First-principles data

Sc3BO6 [Pnma], (021) surface / r2SCAN (remark: about 2.0 eV less on a face of like energy) / semilocal IP 7.68 eV / electron affinity (semilocal DFT) 2.86 eV